Simulation summary

manganese metasilicate (MnSiO3) [C2/c], (110) facet by r²SCAN+U → γ_surf 0.84 J m⁻²
GeSc4Te3(010) slab [Cmmm] by r²SCAN → γ_surf 0.53 J m⁻²
O8SiZr3(001) slab [I-42m] by LDA → γ_surf 1.58 J m⁻²
GaNdO4Sr(110) slab [I4mm] by r²SCAN → γ_surf 1.21 J m⁻²
ScTiGe4 [Amm2], (100) surface by r²SCAN (remark: perhaps lowered by a distortion) → γ_surf 1.15 J m⁻²
La6PdRh3(10-3) slab [P2_1/m] by r²SCAN → γ_surf 0.70 J m⁻²
Al3FeMn2(010) slab [C2/m] by r²SCAN → γ_surf 1.81 J m⁻²
BaS2 [C2/c], (111) surface by r²SCAN+rVV10 → γ_surf 0.47 J m⁻²